Formula; Symmetry; Case; Method; Remark; Result
monoclinic HfO2; -; V(O), on O bonded to 3 Hf at 2.08 Å on average, magnetization 1 μB per cell at charge +1 and 0 μB per cell at charge 0, not the lowest-energy form at charge 0; r2SCAN; "the host also self-traps holes; such energies were too low in their lab check"; "vertical optical emission energy, defect to valence band, charge 0 before capture 2.38 eV; vertical hole photoionization energy of the defect in charge state +1 4.30 eV"
monoclinic Ga2O3; -; V(O)-V(O) pair, O sites: CN = 3 to Ga, d_avg = 1.91 Å, and CN = 4 to Ga, d_avg = 2.01 Å, M = 1 μB (q = +3), 0 μB (q = +2), metastable at q = +2; DD-r2SCAN; "one charge is never the lowest (negative U); the pair isn't bound at some charges; the host also self-traps holes; such values missed their lab check"; "vertical optical emission energy, defect to valence band, charge +2 before capture 1.08 eV; vertical hole photoionization energy of the defect in charge state +3 4.00 eV"
corundum (Al2O3); -; Se(O), overall spin moment 1 μB when the defect charge is +5, 0 μB when it is +4; HISS; "it has rearranged away from the named sites; an unsure charge correction; such values missed their lab check"; "vertical transition energy for radiative electron capture, initial charge state +5 6.45 eV; Franck-Condon photoionization energy for electron release from charge +4 9.25 eV; vertical optical emission energy, defect to valence band, charge +4 before capture 0.20 eV; vertical hole photoionization energy of the defect in charge state +5 3.00 eV"
HfZrO4; Pc; Co on Hf's site, net spin 3 μB at charge -2 and 2 μB at charge -3; DD-r2SCAN; "the host also self-traps holes; such values missed their lab check"; vertical optical emission energy, defect to valence band, charge -3 before capture 4.68 eV
4H-SiC; -; Os(Si), at a cubic (k) Si lattice site, total spin moment 2 μB in the +2 charge state and 1 μB in the +1 charge state; HSE06; such energies were too low in their lab check; "vertical transition energy for radiative electron capture, initial charge state +2 2.56 eV; Franck-Condon photoionization energy for electron release from charge +1 3.07 eV; vertical optical emission energy, defect to valence band, charge +1 before capture 0.07 eV; vertical hole photoionization energy of the defect in charge state +2 0.58 eV"
wurtzite GaN; P6_3mc; Na(Ga), overall spin moment 3 μB when the defect charge is +1, 2 μB when it is 0; DD-r2SCAN; "the spin is unsure; such values missed their lab check"; "vertical transition energy for radiative electron capture, initial charge state +1 2.43 eV; Franck-Condon photoionization energy for electron release from charge 0 3.46 eV; vertical optical emission energy, defect to valence band, charge 0 before capture 0.23 eV; vertical hole photoionization energy of the defect in charge state +1 1.26 eV"
c-Si; -; Ni(Si), overall spin moment 0 μB when the defect charge is 0, 1 μB when it is -1; r2SCAN; "the spin is unsure; such energies were too low in their lab check"; "vertical transition energy for radiative electron capture, initial charge state 0 0.18 eV; Franck-Condon photoionization energy for electron release from charge -1 0.40 eV; vertical optical emission energy, defect to valence band, charge -1 before capture 0.37 eV; vertical hole photoionization energy of the defect in charge state 0 0.59 eV"
α-quartz SiO2; P3_221; Ga(Si)-H(i) pair, overall spin moment 1 μB when the defect charge is +1, 0 μB when it is 0; HISS; such values missed their lab check; "vertical transition energy for radiative electron capture, initial charge state +1 6.45 eV; vertical hole photoionization energy of the defect in charge state +1 2.53 eV"
Ga1 In1 O4 Zn1; P2/m; N(i), ordered-cation model, N↑ − N↓ equivalent to 0 μB at q = +3 and 1 μB at q = +2; DD-r2SCAN; "an unsure charge correction; such values missed their lab check"; "vertical transition energy for radiative electron capture, initial charge state +3 1.18 eV; vertical hole photoionization energy of the defect in charge state +3 2.91 eV"
diamond-cubic Ge; -; Mn(i), overall spin moment 5 μB when the defect charge is +2, 4 μB when it is +1; HSE06; such energies were too low in their lab check; "vertical transition energy for radiative electron capture, initial charge state +2 0.25 eV; Franck-Condon photoionization energy for electron release from charge +1 0.40 eV; vertical optical emission energy, defect to valence band, charge +1 before capture 0.39 eV; vertical hole photoionization energy of the defect in charge state +2 0.54 eV"
HfSiO4; I41/amd; Al on Si's site, net spin 2 μB at charge +1 and 1 μB at charge 0; HSE06; "the same atoms are lower as another defect; such energies were too low in their lab check"; "vertical transition energy for radiative electron capture, initial charge state +1 6.04 eV; vertical hole photoionization energy of the defect in charge state +1 1.20 eV"
zinc blende Si0.5Ge0.5; -; Re(Si), chemically ordered alloy, total spin moment of 1 μ_B in the 0 charge state and 0 μ_B in the -1 charge state; r2SCAN; such energies were too low in their lab check; "vertical transition energy for radiative electron capture, initial charge state 0 0.49 eV; Franck-Condon photoionization energy for electron release from charge -1 0.58 eV; vertical optical emission energy, defect to valence band, charge -1 before capture 0.20 eV; vertical hole photoionization energy of the defect in charge state 0 0.28 eV"
monoclinic ZrO2; P21/c; Ru on Zr's site, net spin 3 μB at charge +1 and 2 μB at charge 0; HSE06; "the host also self-traps holes; such energies were too low in their lab check"; "vertical optical emission energy, defect to valence band, charge 0 before capture 1.09 eV; vertical hole photoionization energy of the defect in charge state +1 2.76 eV"
beta-Si3N4; P6_3/m; V(N)-V(Si) pair, on N bonded to 3 Si at 1.73 Å on average, magnetization 1 μB per cell at charge 0 and 0 μB per cell at charge -1, not the lowest-energy form at charge -1; r2SCAN; such energies were too low in their lab check; "vertical transition energy for radiative electron capture, initial charge state 0 3.10 eV; Franck-Condon photoionization energy for electron release from charge -1 4.36 eV; vertical optical emission energy, defect to valence band, charge -1 before capture 0.63 eV; vertical hole photoionization energy of the defect in charge state 0 1.88 eV"
C; Fd-3m; F(C), overall spin moment 0 μB when the defect charge is +1, 1 μB when it is 0; HISS; such values missed their lab check; "vertical transition energy for radiative electron capture, initial charge state +1 3.76 eV; Franck-Condon photoionization energy for electron release from charge 0 4.99 eV; vertical optical emission energy, defect to valence band, charge 0 before capture 1.03 eV; vertical hole photoionization energy of the defect in charge state +1 2.26 eV"